First-principles data

crystal & space group & system & functional & result \\
\hline
ordered Mg$_{0.2}$Cd$_{0.8}$S & R3m & - & MACE-MPA-0 (machine-learned potential) & shear modulus (Hill average) 14.83 GPa; Young's modulus (Hill average) 40.64 GPa; elastic constant C11 79.02 GPa; elastic constant C12 41.85 GPa; elastic constant C13 35.55 GPa; elastic constant C33 84.67 GPa \\
CrV$_5$ & Cmmm & Mn$_{\mathrm{V}}$ (site 2 of 3), 5% Mn doping & M11-L & density of states within about 0.4 eV of the Fermi level 1.254 states/eV per atom \\
AgZnInTe3 & Cm & (010) surface, 8.9 Å film & GGA-PBEsol & electron affinity 3.89 eV \\
(010)-oriented SnPb$_3$S$_4$ surface & P2$_1$/m & 10.3 Å thick film & HSEsol & calculated band gap 1.37 eV \\